First-principles data

formula  space group  method  refractive index at long wavelengths  electronic permittivity  refractive index at 589 nm  birefringence at long wavelengths  birefringence at 589 nm  Abbe number
BaCoH₆Li  P312, #149  r2SCAN shifted to the HSE06 gap  1.91  3.64  1.96  0.035  0.039  24